Relaxed structures from a DFT study of F on O's site in amorphous In-Ga-Zn oxide (In:Ga:Zn = 1:1:2)

They can include metastable forms and reference structures, such as a clean host or a free molecule. Learned potentials proposed many of the starting structures, and made any amorphous part.

A periodic cell (FGa18In18O89Zn36, charge -1), relaxed in r2SCAN:
162
Lattice="12.9094 0 0 0 12.9094 0 0 0 12.9094" pbc="T T T"
O 12.084 7.321 0.003
Ga 7.606 3.056 0.12
O 6.086 6.051 0.094
O 7.444 8.923 0.094
O 4.205 3.687 0.219
O 6.521 1.516 0.336
Ga 9.206 8.377 0.292
O 2.83 10.444 0.369
O 0.236 4.764 0.518
O 2.586 7.256 0.504
Zn 3.941 11.975 0.515
Ga 3.613 8.809 0.61
In 10.973 5.405 0.736
O 0.76 0.242 0.83
O 5.899 11.824 0.849
Ga 12.014 8.917 0.937
Zn 7.71 5.382 0.995
O 9.256 6.701 1.093
O 3.591 0.853 1.233
Zn 6.403 10.02 1.307
Zn 12.323 11.873 1.253
In 0.848 6.649 1.527
O 10.278 9.333 1.472
O 9.159 0.27 1.794
O 10.93 3.454 1.773
Zn 5.363 1.523 1.945
O 4.893 8.905 1.919
In 3.257 4.094 2.023
Ga 1.925 0.877 2.086
O 0.439 8.632 2.136
Zn 7.326 12.547 2.163
O 1.651 2.67 2.341
Zn 10.131 1.894 2.63
F 7.41 2.953 2.602
In 12.86 3.875 2.561
O 11.956 6.029 2.615
O 7.191 6.158 2.837
O 7.543 10.635 2.838
O 1.794 5.344 2.888
O 11.889 11.063 3.003
O 4.594 2.898 3.068
O 4.551 5.529 3.099
In 5.455 7.346 3.146
In 9.628 10.406 3.14
Zn 6.252 4.458 3.317
Zn 8.864 6.967 3.345
O 6.305 0.626 3.5
O 2.164 12.74 3.577
O 11.844 1.242 3.667
Zn 0.033 9.41 3.811
O 9.395 8.631 4.238
Ga 11.607 12.422 4.267
Ga 7.401 1.865 4.436
O 9.216 2.184 4.365
Zn 3.001 5.687 4.416
Zn 2.999 11.133 4.356
Zn 6.505 10.21 4.465
O 9.851 11.933 4.505
O 9.631 5.762 4.638
O 12.486 4.145 4.666
In 11.732 6.15 4.736
Zn 9.288 3.959 4.843
O 5.994 8.395 4.821
O 1.499 10.085 4.838
O 4.859 11.264 4.813
Ga 4.639 2.969 4.934
O 6.444 3.397 5.004
Zn 2.509 0.767 5.172
O 3.325 7.32 5.245
O 12.728 7.979 5.237
In 12.356 2.258 5.428
O 3.28 4.07 5.413
Ga 5.553 12.868 5.448
O 4.308 1.318 5.652
Zn 1.741 8.245 5.778
O 7.229 0.635 5.896
O 12.429 12.441 5.906
Ga 8.933 8.94 6.008
O 7.803 10.459 6.033
Zn 8.706 12.323 5.96
O 1.366 1.928 6.188
Zn 0.81 11.036 6.423
In 4.814 8.09 6.523
O 2.501 12.1 6.664
Zn 2.122 3.691 6.811
O 9.01 4.157 6.792
O 11.147 6.253 6.813
O 8.213 7.464 6.803
Ga 9.329 5.989 6.977
O 3.008 9.356 7.027
O 10.421 9.356 7.067
O 11.279 2.209 7.207
Zn 11.428 0.231 7.446
O 5.33 12.236 7.372
In 11.981 8.026 7.535
Ga 3.862 11.001 7.482
Zn 1.677 0.676 7.716
Zn 6.848 10.877 7.731
O 9.64 12.575 7.651
O 5.703 6.648 7.816
O 1.038 7.309 7.813
O 5.383 9.654 7.905
Ga 9.909 3.168 8.002
O 0.265 10.162 8.131
O 3.136 4.984 8.253
Zn 10.082 10.652 8.368
Zn 5.12 0.919 8.451
O 1.143 3.587 8.491
O 0.011 0.53 8.668
Zn 7.409 7.236 8.654
O 5.138 2.8 8.847
Zn 1.251 5.612 8.768
In 1.905 8.983 8.839
O 8.941 6.016 8.893
Ga 4.41 6.079 8.915
O 3.094 0.934 9.029
Zn 12.633 2.477 9.104
O 8.22 10.853 9.082
O 11.03 4.073 9.217
O 9.043 2.223 9.399
O 3.59 7.732 9.416
O 3.311 10.869 9.374
In 8.71 0.042 9.541
In 3.197 3.199 9.508
Zn 12.824 11.633 9.459
O 11.592 7.249 9.583
O 6.695 0.679 9.826
Zn 6.833 2.655 9.812
Ga 10.485 5.825 9.848
O 10.931 11.511 9.869
In 4.939 9.396 10.003
O 6.834 8.232 10.226
Ga 2.904 12.49 10.297
O 4.302 5.41 10.687
O 1.164 5.779 10.755
O 1.373 8.707 10.896
O 1.186 12.096 10.949
In 7.9 10.011 11
O 6.006 10.861 11.007
O 12.366 2.387 11.121
In 10.375 3.083 11.062
Zn 12.769 7.375 11.086
O 2.253 2.763 11.282
In 2.842 6.977 11.332
O 6.748 3.685 11.386
O 4.064 0.14 11.617
O 10.388 5.114 11.602
O 9.748 9.263 11.647
Zn 10.922 10.854 11.667
O 8.473 12.271 11.655
Zn 0.839 3.996 11.77
In 6.266 12.808 11.81
O 4.447 8.415 11.885
Zn 0.032 0.727 11.992
Zn 6.28 7.615 12.024
Zn 1.363 10.366 12.012
Ga 5.341 4.677 12.054
O 9.154 2.109 12.376
Zn 3.514 1.929 12.473
O 11.192 12.663 12.626
O 12.486 10.348 12.807
Ga 9.478 0.36 12.903

A periodic cell (FGa18In18O89Zn36, charge -1), relaxed in HSE06:
162
Lattice="12.9094 0 0 0 12.9094 0 0 0 12.9094" pbc="T T T"
O 12.087 7.327 0.007
Ga 7.601 3.072 0.1
O 6.085 6.095 0.12
O 7.45 8.937 0.091
O 4.193 3.726 0.228
O 6.476 1.552 0.264
Ga 9.204 8.383 0.292
O 2.835 10.463 0.383
O 0.26 4.787 0.524
O 2.575 7.292 0.492
Zn 3.957 11.995 0.499
Ga 3.612 8.829 0.611
In 10.996 5.409 0.74
O 5.918 11.834 0.831
O 0.745 0.249 0.854
Ga 12.011 8.914 0.945
Zn 7.726 5.398 0.977
O 9.278 6.702 1.069
O 3.586 0.87 1.216
Zn 6.406 10.029 1.305
Zn 12.313 11.87 1.265
In 0.86 6.657 1.528
O 10.274 9.325 1.481
O 9.141 0.3 1.772
O 10.971 3.465 1.768
Zn 5.371 1.531 1.923
O 4.903 8.893 1.909
In 3.267 4.092 2.037
Ga 1.931 0.886 2.082
O 0.432 8.622 2.137
Zn 7.344 12.522 2.173
O 1.657 2.677 2.344
Zn 10.132 1.92 2.627
F 7.389 2.938 2.573
In 12.886 3.901 2.552
O 11.978 6.025 2.619
O 7.208 6.155 2.84
O 7.549 10.613 2.845
O 1.827 5.359 2.87
O 11.879 11.048 3.015
O 4.604 2.905 3.069
O 4.569 5.539 3.105
In 5.49 7.337 3.111
In 9.625 10.367 3.158
Zn 6.26 4.449 3.304
Zn 8.884 6.932 3.366
O 6.297 0.62 3.468
O 2.193 12.744 3.563
O 11.826 1.225 3.678
Zn 0.033 9.384 3.819
O 9.192 2.194 4.346
O 9.385 8.611 4.256
Zn 2.991 11.116 4.331
Ga 11.589 12.407 4.271
Ga 7.395 1.837 4.408
Zn 3.029 5.685 4.416
Zn 6.499 10.177 4.475
O 9.836 11.911 4.485
O 9.662 5.717 4.624
O 12.564 4.155 4.662
In 11.736 6.119 4.742
O 5.94 8.373 4.813
O 1.502 10.061 4.839
O 4.859 11.257 4.784
Ga 4.659 2.967 4.933
Zn 9.212 3.946 4.922
O 6.466 3.382 4.991
Zn 2.529 0.755 5.17
O 12.707 7.951 5.242
O 3.287 7.277 5.332
In 12.374 2.267 5.387
O 3.313 4.068 5.423
Ga 5.546 12.848 5.427
O 4.328 1.313 5.638
Zn 1.716 8.229 5.81
O 7.225 0.596 5.854
O 12.412 12.411 5.901
Ga 8.938 8.907 6.029
O 7.805 10.42 6.041
Zn 8.706 12.29 5.958
O 1.365 1.918 6.162
Zn 0.812 11.026 6.414
In 4.792 8.079 6.53
O 2.502 12.1 6.652
Zn 2.107 3.684 6.773
O 11.141 6.233 6.819
O 8.221 7.43 6.817
O 9.002 4.147 6.862
Ga 9.338 5.972 7.046
O 3.001 9.363 7.039
O 11.283 2.213 7.129
O 10.412 9.32 7.101
Zn 11.417 0.251 7.422
O 5.321 12.218 7.354
In 11.963 7.995 7.548
Ga 3.85 10.997 7.484
O 9.639 12.553 7.642
Zn 1.649 0.663 7.695
Zn 6.841 10.855 7.729
O 5.68 6.656 7.835
O 1.018 7.329 7.828
O 5.372 9.643 7.903
Ga 9.964 3.142 8.014
O 0.282 10.178 8.135
O 3.124 4.996 8.29
Zn 5.083 0.904 8.409
Zn 10.075 10.651 8.378
O 1.147 3.581 8.462
O 12.902 0.544 8.66
Zn 7.393 7.217 8.67
O 5.052 2.789 8.79
Zn 1.258 5.626 8.779
In 1.895 8.997 8.841
O 8.95 6.025 8.939
Ga 4.391 6.1 8.941
O 3.063 0.92 9.017
Zn 12.655 2.474 9.131
O 8.21 10.873 9.089
O 11.063 4.078 9.218
O 9.25 2.122 9.419
O 3.575 7.761 9.42
O 3.319 10.88 9.375
In 8.709 0.055 9.527
In 3.135 3.178 9.467
Zn 12.824 11.644 9.456
O 11.589 7.237 9.594
O 6.695 0.722 9.802
Zn 6.62 2.665 9.882
Ga 10.499 5.807 9.875
O 10.945 11.492 9.871
In 4.938 9.41 9.997
O 6.828 8.251 10.225
Ga 2.901 12.491 10.297
O 4.323 5.497 10.724
O 1.178 5.8 10.759
O 1.369 8.726 10.893
In 7.897 10.017 10.991
O 6.016 10.874 10.987
O 1.191 12.1 10.952
O 12.394 2.395 11.141
In 10.407 3.06 11.066
Zn 12.774 7.387 11.09
O 2.284 2.794 11.274
In 2.838 7.016 11.332
O 6.726 3.752 11.373
O 4.075 0.151 11.598
O 10.423 5.081 11.615
O 8.466 12.299 11.634
O 9.732 9.28 11.655
Zn 10.922 10.86 11.671
Zn 0.864 4.019 11.778
In 6.274 12.81 11.791
O 4.437 8.457 11.88
Zn 0.02 0.721 12.016
Zn 6.262 7.648 12.028
Zn 1.36 10.377 12.029
Ga 5.329 4.732 12.088
O 9.156 2.128 12.374
Zn 3.547 1.953 12.462
O 11.178 12.666 12.634
O 12.479 10.347 12.824
Ga 9.466 0.377 12.89
